Calculated properties

crystal, system, theory, remark, result
germanium vacancy (V_Ge) in the vicinity of the Ge(001)-GeO2 interface, "Ge side of interface 1, 5.1 Å in, site bound to 4 Ge", hybrid DFT (HSE06), one site in one model; one charge is only metastable; not converged with the cell's size; this method missed its lab check, vertical charge transition level above the Ge VBM (charge -2 → -3) 0.93 eV; Franck-Condon shift in the final state of the -2 → -3 charge transition 0.14 eV; vertical charge transition level above the Ge VBM (charge -3 → -2) 0.69 eV; Franck-Condon shift in the final state of the -3 → -2 charge transition 0.10 eV; ΔQ between the relaxed geometries of charge states -2 and -3 3.3 amu^½ Å
germanium vacancy (V_Ge) in the vicinity of the Ge(001)-HfO2 interface, "4-fold Ge-coordinated site in Ge, 1.8 Å away from interface 1, where the upper Ge(001) face meets HfO2", hybrid DFT (HSE06), one site in one model; one charge is only metastable; includes a wider rearrangement of the stack; not converged with the cell's size; this method missed its lab check; includes rebonding, vertical charge transition level above the Ge VBM (charge -3 → -2) 0.81 eV; Franck-Condon shift in the final state of the -3 → -2 charge transition 1.26 eV; ΔQ between the relaxed geometries of charge states -2 and -3 29.4 amu^½ Å
Ge3≡Ge• dangling bond near the SiO2/Ge(001) interface, "depth in Ge = 1.0 Å, relative to interface 2", hybrid DFT (HSE06), one site in one model; one charge is only metastable; this method failed its lab check on Si and SiC, vertical charge transition level above the Ge VBM (charge 0 → -1) 0.34 eV; Franck-Condon shift in the final state of the 0 → -1 charge transition 0.41 eV; ΔQ between the relaxed geometries of charge states 0 and -1 4.6 amu^½ Å
vacancy on a Ge site near the interface of pseudomorphic Ge on (001) Si, "Ge side of interface 1, 5.1 Å in, site bound to 4 Ge", hybrid DFT (HSE06), one site in one model; this method missed its lab check, vertical charge transition level above the Ge VBM (charge 0 → -1) 0.18 eV; Franck-Condon shift in the final state of the 0 → -1 charge transition 0.11 eV; vertical charge transition level above the Ge VBM (charge -1 → 0) -0.04 eV; Franck-Condon shift in the final state of the -1 → 0 charge transition 0.11 eV; ΔQ between the relaxed geometries of charge states 0 and -1 3.1 amu^½ Å